vdW-DF-cx run on NbAlSrO5 (C2/c), Sn-for-Al substitution, 1 in 4 finished: net spin moment of the cell = 0.925 μB, largest spin moment on one atom = 0.195 μB